Calculated properties

At the harmonic transition-state theory on optB88-vdW//rev-vdW-DF2 level, Mo(NH)Cl* dissociation to MoCl* + NH* on β-Mo2N(001) (Mo/N termination) (remark: the same calculation in rev-vdW-DF2 missed its lab check on barriers) shows a log10 k_f(200 °C) in s⁻¹ of 0.1, a log10 k_f(300 °C) in s⁻¹ of 2.4, a log10 k_f(400 °C) in s⁻¹ of 4.1 and a log10 of the reverse rate coefficient in s⁻¹ per surface site at 300 °C, for unit coverages of the reacting species of 6.4.

According to rev-vdW-DF2, HCN adsorbed on the Ru (0001) facet (remark: this method missed its lab check on binding energies) has a Gibbs adsorption energy within the harmonic approximation at 200 °C and 10 Pa of -0.83 eV, a Gibbs adsorption energy within the harmonic approximation at 300 °C and 10 Pa of -0.58 eV and a Gibbs adsorption energy within the harmonic approximation at 400 °C and 10 Pa of -0.32 eV.

At the r²SCAN level, an O vacancy near the interface of Al2O3 on GaN(0001) (4.8 Å into the amorphous Al2O3 from interface 1, the Ga face, (0001), of GaN against Al2O3, total charge 0, reaction: the O vacancy + H2 → 2 H on its cations) (remark: one path at one site in one model; only H's modes are counted; not checked against measurements) shows a zero-point energy correction to the forward activation energy, with hydrogen of -0.053 eV, a ZPE correction to the forward barrier (D) of -0.038 eV, a ΔZPE‡_rev (H) of -0.063 eV, a ZPE(transition state) − ZPE(final state) for deuterium of -0.044 eV, a zero-point energy contribution to ΔE of reaction, with hydrogen of 0.009 eV and a ZPE correction to the reaction energy (D) of 0.007 eV.

At the r²SCAN level, a S–P defect pair (S_O–P_Si) in alpha-quartz SiO2 (P3_221) (charge -1, C1 symmetry, local vibrational mode: the highest of 2 found about its light atoms, mostly of atoms other than the defect's P, in a phonon gap) (remark: further local modes may be missing) shows a mode kinetic energy fraction on O at 1.65 Å from the defect's P of 0.35, a mode kinetic energy fraction on O at 1.64 Å from the defect's P of 0.31, a normalised kinetic energy distribution (KED) weight of the Si atom contributing more to the mode out of 2 nearby of 0.13, a fractional contribution of a nearby silicon atom to the kinetic energy of the mode (lesser of 2 such contributions) of 0.10 and a fraction of the mode's kinetic energy localized on the defect's P atom of 0.02.

According to r²SCAN, an O atom (bonded to 1 In and 2 Ga at 1.84 to 2.19 Å) in amorphous InGaZnO4 quenched at 3 K/ps (sample 2, generated by quenching, no defect introduced) (remark: such values missed their lab check; a learned potential made the glass) has a ¹⁷O quadrupole coupling C_Q (eQV_zz/h) of 5.36 MHz and an asymmetry parameter of the nuclear quadrupole interaction of 0.70.

According to HSE06, K hopping between interstitial positions in Ge (path: the lowest for long-range travel, charge +1) (remark: the same calculation in r2SCAN missed its lab check) has a volume of migration, defined as +∂E_m/∂p of 4.6 Å3, a strain derivative of the migration barrier for biaxial strain in the (001) plane (tensile positive) of -27 meV/%, a lowest (signed) strain coefficient of the migration energy among orientations, under uniaxial tension along [110] of -74 meV/% and a highest change in migration barrier per unit tensile strain over all orientations, uniaxial stress along [110] of 47 meV/%.

At the HISS level, one added water molecule (whole or as two hydroxyls) in amorphous In-Ga-Zn oxide (In:Ga:Zn = 1:3:6) (mean over sites beside voids, Fermi level at the conduction band minimum, against water vapour) (remark: a learned potential made the glass; not checked against measurements, and a related check on crystals missed; without dispersion) shows a formation energy (charge 0, as two hydroxyls) of -1.16 eV and a formation energy (charge 0, as a whole molecule) of -0.65 eV.

At the DLPNO-CCSD(T)/CBS//B3LYP-D4 plus ωB97M-V/SMD solvation with no outer waters level, the reaction [Au(NH3)(H2O)3]³⁺ + NH3 ⇌ [Au(NH3)2(H2O)2]³⁺ + H2O in aqueous solution (remark: the same calculation in ωB97M-V/SMD missed its lab check; the method's mean absolute error on like measurements is 9.5 log units) shows a log10 of the association constant at 25 °C of 21.2.

At the r²SCAN level, an In atom (bonded to 5 O and 1 H; to 5 O without the defect; 1.94 Å from the defect) at an O vacancy holding one H (charge +1; as H on metal; the missing O was bonded to 1 In, 2 Ga and 1 Zn; nearest metals Zn at 1.9 Å, In at 2.0 Å, Ga at 2.4 Å, Ga at 2.9 Å and Ga at 3.2 Å) in amorphous In-Ga-Zn-O (In:Ga:Zn = 1:2:1) (remark: not checked against measurements; a learned potential made the glass; includes a lasting rearrangement of the glass; without the cell's charged background, about 0.2 eV higher per unit of positive charge; with the core hole its sign may differ) shows an initial-state ΔBE(In 1s) vs. the In mean in the defect-free film of 0.37 eV and an initial-state contribution to the In 1s binding energy shift, referenced to the same atom with no defect present of 0.08 eV.

At the r2SCAN+rVV10 level, H2O adsorbed on a full inhibitor layer of benzenethiol (bound by PhSH + OH* → C6H5S* + H2O; 4.2 per nm²) on OH-terminated amorphous HfO2 (6.7 OH nm⁻²) (1.19 nm² periodic slab model) (remark: this method missed its lab check on layers' densities and losses; one patch of a glass that a learned potential made) shows an adsorption energy for molecular (undissociated) adsorption, negative if favorable of -1.12 eV.

According to LDA, a vdW stack of 6 WSe2 monolayers in AbA/BcB/CaC/AbA/BcB/CaC registry (atomic planes listed from the bottom, A/B/C for anions and a/b/c for cations) (remark: not checked against measurements) has an interplanar spacing across the van der Waals gap between layers 1 and 2 from the bottom of 3.077 Å, an interplanar spacing across the van der Waals gap between layers 2 and 3 from the bottom of 3.086 Å, an interplanar spacing across the van der Waals gap between layers 3 and 4 from the bottom of 3.088 Å, an interplanar spacing across the van der Waals gap between layers 4 and 5 from the bottom of 3.086 Å and an interplanar spacing across the van der Waals gap between layers 5 and 6 from the bottom of 3.077 Å.

According to ωB97M-V//r2SCAN+rVV10, the reaction Hf* + 4 F* + 2 Si(CH3)3(OCH3)(g) → Hf vacancy + HfF2(OCH3)2(g) + 2 SiF(CH3)3(g) at a top Hf atom (originally bonded to already come out onto the surface, 6.3 Å from its site, and has 6 F) on m-HfO2(-111) fluorinated to 18.3 F per nm² (rebuilt surface geometry, in-plane cell area 1.31 nm²) (remark: r2SCAN+rVV10 missed its lab check on which materials etch; the surface has many rebuilt forms, and lower ones may exist; the surface is metastable, as it has a lower form) has an overall reaction energy per atom removed of 2.67 eV.

At the HSE06 level, F on the C site in 4H-SiC (polytype: 4H, site: C (k), charge: 0, electron spin: 1/2, symmetry: ~Cs) shows a N↑ − N↓ summed over all C atoms of 0.27 electrons, a N↑ − N↓ summed over all F atoms of 0.02 electrons and a N↑ − N↓ summed over all Si atoms of 0.71 electrons.

According to PBEsol ΔSCF on r2SCAN+rVV10 geometries, a surface Al atom (bonded to 6 Ni and 2 Al, and to Cl of the adsorbate; 0.2 Å above the adsorbate-free surface's top heavy atom; one of 4 alike) beside intact adsorbed MoCl5 on bare NiAl(110) (coverage 1.08 per nm²) (remark: its lab check passed, but had no case like this; may be in another magnetic state; its calibration, in a metal, may not carry over) has an Al 2p3/2 BE (vs. E_F, one-point calibration to experiment) of 72.43 eV.

At the B2GP-PLYP-D3(BJ)//ωB97X-D3(BJ) level, dissociative electron attachment to gas-phase SiH2(NH2)2 yielding H⁻ and SiH(NH2)2 (remark: not checked against measurements) shows a thermochemical threshold at 0 K of 3.37 eV.

At the r2SCAN+rVV10 level, an F atom (in HF, which has no bond to the surface; bonded to H; donating an H bond to O) of reacted hexafluorobutadiene (split into C4HF5 (with H from the slab, with no bond to the surface) and HF (with H from the slab, with no bond to the surface)) on TiN(111) with a complete O monolayer at the would-be N positions and 1/3 ML of H bound to O (adsorbed at an areal density of 1.08/nm²) (remark: an idealized termination; other products may be lower) shows a bond distance R(F–H) of 0.94 Å, a H-bond distance between its own H and the accepting O atom of 1.67 Å and a z coordinate relative to the highest non-hydrogen atom of the slab without adsorbate of 2.4 Å.

According to a collision-limit estimate on CCSD(T)//PBE0-D3(BJ), the gas-phase reaction TiI(NMe2)3 → TiI(NMe2)2 + NMe2 (remark: not checked against measurements) has an upper bound on log10(k∞/s⁻¹) at 200 °C of -18.8, an upper bound on log10(k∞/s⁻¹) at 300 °C of -11.9 and an upper bound on log10(k∞/s⁻¹) at 400 °C of -7.1.

According to LAK on r2SCAN geometries, an In atom (bonded to 6 O; 2.57 Å from the defect) at interstitial H (charge -1; as H on metal; nearest metals In at 1.9 Å, In at 2.2 Å, In at 2.6 Å, In at 3.2 Å and In at 3.3 Å) in amorphous In-Ga-Zn-O (In:Ga:Zn = 10:1:1) (remark: such values missed their lab check, which had only other elements; a learned potential made the glass; usually not the lowest form at this charge) has a ¹¹⁵In quadrupolar coupling constant C_Q of 122 MHz.

According to r2SCAN+rVV10, a surface Mo atom (bonded to 10 Mo, and to In of the adsorbate; 0.1 Å below the adsorbate-free surface's top heavy atom; one of 2 alike) beside the adsorbed product of the step InMe3 → InMe2* + Me* on bare Mo(110) surface (adsorbed at an areal density of 0.89/nm²) (remark: the product may have lower forms) has a shortest Mo-Mo bond distance of 2.61 Å, a largest bond length d(Mo–Mo) of 3.29 Å and a Mo–In bond length to the adsorbate of 2.72 Å.

According to B2GP-PLYP-D3(BJ)//ωB97X-D3(BJ), the gas-phase ion-pair formation e⁻ + iPrCpH → iPrCp⁺ (rearranged) + H⁻ + e⁻ (parent molecule: 1-isopropylcyclopentadiene) (remark: not checked against measurements) has a thermochemical threshold at 0 K of 9.86 eV.

At the r2SCAN+rVV10 level, Pca21-phase HfO2 with Zr on 25% of cation sites, the Zr dopants taking adjacent cation planes normal to the polar phase's c axis in succession (variable-cell relaxation to zero stress, Hf24Zr8O64 supercell) shows a one third of the trace of the static dielectric tensor at fixed strain of 21.9, a static dielectric constant along the long a axis at fixed strain of 19.4, a constant-strain static dielectric constant, b-axis component of 23.8 and a static relative permittivity ε_r along the polar c-axis at constant strain of 22.4.

At the HSE06 level, the •Si≡N3 defect near the interface of Si3N4 on polar-face GaN (1.0 Å into the amorphous Si3N4 from interface 2, the N face, (000-1), of GaN against Si3N4, total charge 0, reaction: Si-H + HF → Si-F + H2) (remark: one path at one site in one model; not checked against measurements) shows an energy of the initial state with respect to a lone neutral passivated site and a free HF molecule of -0.32 eV, a ΔE_TS relative to a lone neutral passivated DB and HF gas of 1.72 eV, a final-state energy relative to the isolated neutral passivated site and gas-phase HF of -0.08 eV and a reaction energy for infinitely separated reactants and products of -1.24 eV.

At the RPBE at r2SCAN's lattice level, a H–B defect pair (H_i–B_Al) in AlN (charge -1, Cs symmetry, local vibrational mode: the 2nd highest of 5, a bend or wag of H across its bond to B) shows a harmonic vibrational frequency of 1641 cm^-1.

At the r2SCAN-D4/SMD//B3LYP-D4 level, hydrolytic scission by liquid water of the silicon–nitrogen bond in SiH(NH2)2-NHSiH3 (a cluster representing hydrogen-rich nitride or polysilazane) (3 additional explicit water molecules, pure water, associative mechanism) (remark: this method missed its lab check; ωB97M-V's Si-N barriers are far below those from measured etch rates) shows an overall free-energy barrier ΔG‡ (25 °C, largest climb from the reactants or any earlier minimum) of 62.4 kJ mol⁻¹ and a log10 of the per-bond transition state theory rate in s⁻¹ at 25 °C in pure H2O of 1.9.